Calculated properties

When an In atom (neighbours O at 2.05, 2.10, 2.11, 2.18 and 2.38 Å; nearest metal In at 3.10 Å; 3.86 Å from the defect) at an O vacancy (charge +1; the missing O was bonded to 2 In and 1 Ga; nearest metals In at 1.8 Å, In at 2.1 Å, Ga at 2.3 Å, In at 3.0 Å and Ga at 3.4 Å) in a-InGaZnO (In:Ga:Zn = 3:2:1) is calculated with r2SCAN (remark: not checked against measurements; a learned potential made the glass; it may ionize in a larger cell; this method's Ga and In couplings were 30 to 70% too small in two measured radicals; the isotropic part lacks core polarization; this form is never the stable one in HSE06), the ¹¹⁵In isotropic hyperfine coupling constant is 70.3 MHz, the principal value of A(¹¹⁵In) with the smallest magnitude is 69.4 MHz, the middle eigenvalue of the In-115 hyperfine matrix (ordered by magnitude) is 69.6 MHz and the largest-magnitude eigenvalue of the In-115 hyperfine matrix is 71.8 MHz.
When interstitial oxygen near the interface between amorphous HfO$_{2}$ and the underlying amorphous In$_{3}$GaZn$_{2}$O$_{8}$ (1.8 Å into the amorphous In3GaZn2O8 from interface 1, bonded to 1 Hf + 1 In + 1 O at charge +2, bonded to 2 Hf + 1 Zn at charge -2) is calculated with HISS (remark: one site in one model; one charge is only metastable; the glass itself may hold the carrier; its depth differs with its charge; the same calculation in HSE06 missed its lab check), the (+2/+1) charge transition level above the VBM of amorphous In$_{3}$GaZn$_{2}$O$_{8}$ is -0.15 eV.
When an inhibitor layer of aniline (bound by aniline → C6H6N* + ½ H2) on bare TiN(100) (1.78 nm² cell) is calculated with optB88-vdW//r2SCAN+rVV10 (remark: r2SCAN+rVV10 missed its lab check on layers' densities and losses; its electronic state is in doubt), the mean reaction energy of the molecules added between 0 and 0.6 per nm² is -1.19 eV, the mean reaction energy of the molecules added between 0.6 and 1.1 per nm² is -1.25 eV, the mean reaction energy of the molecules added between 1.1 and 1.7 per nm² is -1.32 eV, the mean reaction energy of the molecules added between 1.7 and 2.2 per nm² is -1.33 eV, the mean reaction energy of the molecules added between 2.2 and 2.8 per nm² is -1.24 eV and the mean reaction energy of the molecules added between 2.8 and 3.4 per nm² is -1.33 eV.
We ran PBEsol on In on Mo's site next to a vacancy of Mo in Mo (space group Im-3m) (in the lowest form on its migration path) (remark: this method missed its lab check) and found that its trace of the relaxation volume tensor is -2.4 Å3.
We ran HSE06-D3//r2SCAN+rVV10 on HfBr$_{4}$ on non-crystalline SiO$_{2}$ with 4.1 F per nm² (coverage 0.69 per nm², intact) (remark: not checked against measurements; one small patch, and a learned potential made the glass; the surface is metastable, as it has a lower form) and found that its E$_{slab}$+ads − E$_{slab}$ − E$_{ads}$,free is -0.79 eV.
We ran r2SCAN on Cu (space group Fm-3m) (in tension along [111], other stresses relaxed) (remark: this method missed its lab check; in r2SCAN an instability sets in before the peak) and found that its tensile σ$_{ideal}$ (first true-stress peak) is 24.1 GPa and its σ$_{ideal}$/E is 0.104.
We ran TASK on r2SCAN geometries on hexagonal GaN (P63mc) with Be substituting for 2.78% of the Ga atoms (1.2×10²¹ cm⁻³) (periodic array of neutral dopants, at the undoped r2SCAN lattice, no spin-orbit coupling) (remark: the same calculation in HSE06 missed its lab check) and found that its optical band gap widening is 0.278 eV, its optical m* for p-type carriers is 1.43 m₀ and its intraband plasma frequency is 1.09 eV.
When the gas-phase reaction CoCl2(PMe3) → CoCl2 + PMe3 is calculated with a collision-limit estimate on r2SCAN-D4//PBE0-D3(BJ) (remark: not checked against measurements; a ground state's spin is unsure), the upper limit of log10 k∞ (k∞ in s⁻¹) at 200 °C is 1.6, the upper limit of log10 k∞ (k∞ in s⁻¹) at 300 °C is 4.2 and the upper limit of log10 k∞ (k∞ in s⁻¹) at 400 °C is 6.1.
We ran rev-vdW-DF2 on the reaction CH2NC(CH3)NC* + O* → CHNC(CH3)NC* + OH* on Ru(10-15) and found that its transition-state C–H bond length for the bond being broken is 1.43 Å, its H-O bond length in the transition state (forming bond) is 1.30 Å, its ν$_{imag}$ of the transition state (magnitude, slab frozen) is 1557 1/cm, its transition-state net Bader charge of the adsorbate is -1.72 e and its ΔE$_{ZPE}$‡ for the forward reaction is -0.14 eV.
We ran r2SCAN ΔSCF on an O atom (neighbours Zn at 2.00 Å (which has 3 O), Zn at 2.02 Å (5 O), In at 2.06 Å (5 O), In at 2.14 Å (5 O); 2.75 Å from the defect) at an O vacancy holding one H (charge +1; as H on metal; the missing O was bonded to 3 In and 1 Zn; nearest metals Zn at 1.9 Å, In at 2.2 Å, In at 2.6 Å, In at 2.7 Å and Zn at 2.7 Å) in amorphous oxide of In and Zn in the atomic ratio 1:1 (remark: not checked against measurements; a learned potential made the glass; without the cell's charged background, about 0.2 eV higher per unit of positive charge) and found that its O 1s binding energy relative to the average for oxygen in the defect-free film is 0.32 eV.
We ran rev-vdW-DF2 on COH adsorbed on the Si/Ti-terminated Ti$_{5}$Si$_{3}$(0001) surface (remark: the program warned about an electronic state) and found that its minimum bond length from adsorbed-species carbon to surface titanium is 1.96 Å, its minimum bond length from adsorbed-species oxygen to surface titanium is 2.19 Å, its d_C–O of the adsorbed species is 1.42 Å and its d_O–H of the adsorbed species is 0.98 Å.
We ran PBEsol on an W(110) substrate with a pseudomorphic Nb coating (remark: the same calculation in r2SCAN+rVV10 missed its lab check on wetting) and found that its layer 1 addition energy per atom, relative to the equilibrium bulk metal (negative: wets) is -0.58 eV, its incremental formation energy per atom of layer 2 vs. unstrained bulk metal is -0.08 eV, its incremental formation energy per atom of layer 3 vs. unstrained bulk metal is 0.03 eV, its change in surface energy on adding the first monolayer, relative to the bulk metal is -1.31 J/m² and its energy per atom to bury the first monolayer beneath the top substrate layer is 0.37 eV.